Computed values

Formula & Space group & Case & Method & Remark & Result \\
\hline
FeIr4Zn & P4/mmm & - & DFT (PBEsol) & not the ground state & cell parameter a 2.695 Å; lattice constant c 11.12 Å; theoretical density 18.31 g/cc; mean nearest-neighbour distance 2.641 Å; min. internuclear distance 2.600 Å \\
TaMoN & P4/nmm & Nb incorporated on the Ta sublattice, 1 in 8 & DFT (r2SCAN) & - & cell parameter a 3.078 Å; lattice constant c 7.814 Å; average distance from the dopant site to its 5 nearest neighbors 2.231 Å; per-atom volume change ΔV/V_0 0.075 % \\
Zr4Mn & I4/m & - & DFT (r2SCAN) & - & cell parameter a 7.907 Å; lattice constant c 3.275 Å; theoretical density 6.809 g/cc; mean nearest-neighbour distance 2.752 Å; min. internuclear distance 2.752 Å \\
LiSr2CuO4 & P4/mmm & K incorporated on the Li sublattice, 1 in 4 & DFT (r2SCAN) & - & cell parameter a 5.620 Å; lattice constant c 3.401 Å; average distance from the dopant site to its 4 nearest neighbors 2.393 Å; per-atom volume change ΔV/V_0 2.512 % \\
NaAgCdSe2 & P3m1 & - & DFT (PBEsol) & - & cell parameter a 4.327 Å; lattice constant c 7.216 Å; theoretical density 5.695 g/cc; mean nearest-neighbour distance 2.722 Å; min. internuclear distance 2.634 Å \\
Tl3CdBi & P21/m & - & DFT (PBEsol) & doubtful: the k-mesh, or the interpolation on it, may be too coarse & cell parameter a 5.244 Å; b-axis lattice constant 5.053 Å; lattice constant c 10.86 Å; mean nearest-neighbour distance 3.234 Å; lattice parameter β (conventional cell) 103.6 deg \\
macedonite (PbTiO3) & - & Mn incorporated on the Ti sublattice, 1 in 8 & DFT (r2SCAN) & - & cell parameter a 3.853 Å; lattice constant c 4.331 Å; average distance from the dopant site to its 5 nearest neighbors 1.883 Å; per-atom volume change ΔV/V_0 -2.924 % \\
WTi2Si2C5 & R3m & B incorporated on the C sublattice (site 3 of 5), 1 in 20 & DFT (r2SCAN) & - & cell parameter a 3.186 Å; lattice constant c 41.10 Å; average distance from the dopant site to its 4 nearest neighbors 2.030 Å; per-atom volume change ΔV/V_0 0.803 % \\
ordered Sr0.5Ca0.5O2 & C2/m & - & hybrid DFT (HSE06) & - & cell parameter a 5.977 Å; b-axis lattice constant 4.771 Å; lattice constant c 5.871 Å; theoretical density 3.808 g/cc; mean nearest-neighbour distance 1.795 Å; lattice parameter β (conventional cell) 93.01 deg \\
Sc3SiSe2 & C2/c & - & DFT (r2SCAN) & - & cell parameter a 6.745 Å; b-axis lattice constant 11.59 Å; lattice constant c 6.685 Å; theoretical density 4.334 g/cc; mean nearest-neighbour distance 2.693 Å; lattice parameter β (conventional cell) 109.7 deg \\
Ca3Cu4Ga4 & I-43m & Pt incorporated on the Cu sublattice, 1 in 16 & DFT (r2SCAN) & - & cell parameter a 7.487 Å; average distance from the dopant site to its 7 nearest neighbors 2.611 Å; per-atom volume change ΔV/V_0 0.614 % \\
ICl & Cmcm & - & r2SCAN+D3(BJ) & - & cell parameter a 6.840 Å; b-axis lattice constant 4.904 Å; lattice constant c 8.274 Å \\
Ga6PAs4Sb & Pmm2 & - & DFT (r2SCAN) & - & cell parameter a 4.041 Å; b-axis lattice constant 4.041 Å; lattice constant c 17.09 Å \\
NbRuCo4 & F-43m & - & DFT (r2SCAN) & - & cell parameter a 6.664 Å \\
GeSe2 & C2/m & Te substituting for Se, 1 in 24 & r2SCAN+D3(BJ) & - & cell parameter a 11.12 Å; b-axis lattice constant 6.153 Å; lattice constant c 6.253 Å; average distance from the dopant site to its 2 nearest neighbors 2.574 Å; per-atom volume change ΔV/V_0 1.105 % \\
Ba2ZrS2Te2 & I4/mmm & - & hybrid DFT (HSE06) & - & cell parameter a 5.027 Å; lattice constant c 17.48 Å \\